Computed values

## Cu4Cd2SiGeS8 [Pm]
GGA-PBEsol results
remark: without LO-TO splitting
highest Γ-point phonon frequency: 496 cm^-1

## ZrSn2S5Se [P3m1], (0001) biaxial strain, ε = +1.6%
PET-OMat-S+D3(BJ) (machine-learned potential) results
remark: without LO-TO splitting
highest Γ-point phonon frequency: 338 cm^-1

## InB3P2Sb2 [C2]
GGA-PBEsol results
remark: without LO-TO splitting
highest Γ-point phonon frequency: 686 cm^-1

## Zr2ZnAl3 [R-3m]
r2SCAN meta-GGA results
remark: without LO-TO splitting
highest Γ-point phonon frequency: 469 cm^-1

## CsPdO6Br [P312], on the lattice of CsPdO6I
r2SCAN meta-GGA results
remark: without LO-TO splitting
highest Γ-point phonon frequency: 638 cm^-1

## ordered In0.25Ga0.75Te0.75Se0.25 [P3m1], (0001) biaxial strain, ε = -0.75%
rVV10 results
remark: without LO-TO splitting
highest Γ-point phonon frequency: 269 cm^-1

## A15 wolfram, (110) biaxial strain, ε = -2.4%
MACE-MPA-0 (machine-learned potential) results
remark: without LO-TO splitting
highest Γ-point phonon frequency: 223 cm^-1

## KCl2 [I4/mmm]
WC results
remark: without LO-TO splitting
highest Γ-point phonon frequency: 375 cm^-1

## Ta2W4Mo [R-3m]
EAM (force field) results
remark: without LO-TO splitting
highest Γ-point phonon frequency: 218 cm^-1

## RbCdAlBr6 [P312]
PET-OMAD-S (machine-learned potential) results
remark: without LO-TO splitting
highest Γ-point phonon frequency: 300 cm^-1

## ordered LiNbSe1.5S0.5 [P3m1], +1.5% [11-20] uniaxial strain
HSE06 hybrid DFT results
remark: without LO-TO splitting
highest Γ-point phonon frequency: 421 cm^-1

## ordered LiTa0.75Nb0.25O3 [Im-3m]
GGA-PBEsol results
remark: without LO-TO splitting
highest Γ-point phonon frequency: 954 cm^-1

## BaTiN2 [I-42d]
GGA-PBEsol results
remark: without LO-TO splitting
highest Γ-point phonon frequency: 845 cm^-1

## CsAgPbF6 [P312]
SevenNet-l3i5 (machine-learned potential) results
remark: without LO-TO splitting
highest Γ-point phonon frequency: 424 cm^-1

## TaNb2Bi3 [I4_1md]
r2SCAN meta-GGA results
remark: without LO-TO splitting
highest Γ-point phonon frequency: 207 cm^-1

## RbHgGaF6 [P312]
SevenNet-0 (machine-learned potential) results
remark: without LO-TO splitting
highest Γ-point phonon frequency: 464 cm^-1